| formula | symmetry | system | method | remark | result | experiment |
|---|---|---|---|---|---|---|
| LaPd₂Rh₂Hg | No. 44 | - | HSE06 | - | DOS within ~0.4 eV of EF 0.472 states/eV per atom | - |
| Cs₂GeBr₆ | No. 225 | - | r²SCANh | - | calculated widest DOS gap near the Fermi level EF 2.932 eV; calculated E_LUMO − E_HOMO 1.856 eV | - |
| SrMg₂Pt (112̄0) | No. 160 | 13.8-Å-thick slab | PBEsol | - | surface formation energy 0.8 J/m^2 | - |
| Cs₃BAs₂ (110) | No. 15 | 6.7-Å-thick slab | r²SCAN+SOC | doubtful: it includes the strain energy of another functional's geometry | surface formation energy 0.2 J/m^2 | - |
| ScHf2Zn9 | C2/m | (100) surface, 12.5 Å film | PBEsol | - | vacuum work function 4.1 eV | - |
| Fe₄Co₃Pd | No. 139 | Ru_Co defect (next to 4 Co and 8 Fe), site fraction 1/12 | PBEsol | - | a-axis lattice constant 3.919 Å; lattice parameter c 12.23 Å; average distance from the dopant site to its 12 nearest neighbors 2.594 Å; relative variation of the volume per atom 1.331 % | - |
| Sc₃BiTe₂ (110) | No. 139 | 5.8-Å-thick slab | r²SCAN+D3(BJ)-ATM | - | surface formation energy 0.5 J/m^2 | - |
| Zn₂STe | No. 8 | neutral S_Zn defect (site 2 of 6), 36-atom supercell, referenced to the pure elements | HSE06 | - | formation energy 3.2 eV | - |
| bismuth (112̄0) | No. 194 | 10.7-Å-thick slab | GAM | - | calculated band gap Eg 0.0 eV | Bi (phase not stated): band gap 0.8 eV (monolayer, planar honeycomb bonded to SiC(0001), topologically nontrivial gap) |
| Ba₅Pt₂In | No. 69 | neutral v_Ba defect (14-fold site), 32 atoms per supercell | rev-vdW-DF2 | - | DOS within ~0.4 eV of EF 0.745 states/eV per atom | - |
| Cd₃S₂Se | No. 43 | Sb_Se defect, site fraction 1/4 | r2SCAN | - | substitution energy E_sub 2.6 eV | - |
| Pb6S2SeTe3 | C2/m | neutral Pb vacancy (site 2 of 2), 36-atom cell, from the pure elements | PET-MAD-S 1.6 (machine-learned potential) | - | formation energy 1.3 eV | - |